DFT results

We ran r2SCAN meta-GGA on interstitial hydrogen near the interface between amorphous Al2O3 and the underlying amorphous SiO2 (1.5 Å from interface 2 in a-SiO2, bonded to 1 O for q = +1 and to 1 Al for q = -1) (remark: one site in one model; a metastable level in HSE06; its depth differs with its charge; the same calculation in HSE06 missed its lab check) and found that its Fermi level above the amorphous Al2O3 VBM at which charge states 0 and -1 have equal formation energy is 1.03 eV.